Simulation summary

## Cd3Hg2Se5 in R3m, (11-20) surface, 6.5 Å film
AM05 results
calculated smallest direct gap: 1.363 eV

## ScInS3 in Cc, P on the S site (next to 2 In and 1 Sc), 1 in every 18 substituted
GAM results
net spin moment of the cell: 0.998 μB
largest spin moment on one atom: 0.338 μB

## Hf2Pd2Au in Cmcm, (001) surface, 9.7 Å film
optB88-vdW results
calculated band gap: 0.00 eV

## Ti3Ir2NiAl3 in P-62m, Sn on the Al site, 1 in every 9 substituted
PET-MAD-S 1.6 (machine-learned potential) results
substitution energy: 0.68 eV

## V3Cu2 in I4/mmm
OFR2 results
density of states within about 0.2 eV of the Fermi level: 0.734 states/eV per atom

## Ru7CuAl6 in P4/mmm, Cd substituting for Al (site 1 of 3), 16.7% Cd
PBEsol results
density of states within about 0.4 eV of the Fermi level: 0.963 states/eV per atom

## ScGa2Al3N6 in P3m1, S on the N site (site 4 of 6), 1 in every 18 substituted
LDA results
remark: doubtful: it includes the strain energy of another functional's geometry
substitution energy: 3.06 eV

## SnGe5Si8 in Cm
HSE06 results
calculated widest gap near the Fermi level: 0.762 eV
calculated gap between filled and empty levels: 0.762 eV

## Ba2SH2 in P-3m1
WC results
elastic constant C44: 24.29 GPa
Poisson's ratio (Hill average): 0.268
longitudinal speed of sound in a polycrystal: 4.090 km/s
transverse speed of sound in a polycrystal: 2.302 km/s
elastic Debye temperature: 261.6 K

## YCo2BGe, (100)-cut slab, roughly 7 angstroms thick, using the ordered phase's crystallographic axes, outermost cobalt atoms replaced by copper
r2SCAN results
density of states within about 0.2 eV of the Fermi level: 0.679 states/eV per atom

## Sc3ZrGe2C2 in P3m1, Hf substituting for Zr, 1 in 4
r2SCAN results
lattice constant a: 3.329 Å
lattice constant c: 13.81 Å
mean distance from the doped site to its 3 nearest neighbours: 2.244 Å
change in volume per atom: -0.275 %

## (110)-oriented HfTiPdCu surface in P4mm, t_film = 4.5 Å
PBEsol results
density of states within about 0.2 eV of the Fermi level: 0.896 states/eV per atom

## (100)-oriented ordered In0.2Ga0.6Al0.2P surface in Imm2, t_film = 7.8 Å
MS0 results
remark: doubtful: it includes the strain energy of another functional's geometry
surface energy: 0.86 J/m²

## PtSSe in C2/m
HSE06+D3 results
lattice constant a: 21.74 Å
lattice constant b: 3.620 Å
lattice constant c: 6.264 Å
density: 8.598 g/cm³
mean distance to the nearest neighbour: 2.409 Å
β of the conventional cell: 106.3 °

## (110)-oriented BeCdSe2 surface in Pmc21, t_film = 13.5 Å
HSE06 results
surface energy: 0.27 J/m²

## ordered Zr0.25Ti0.75Te2 in R-3m, two-dimensional crystal, 1L nanosheet
rVV10 results
work function: 5.00 eV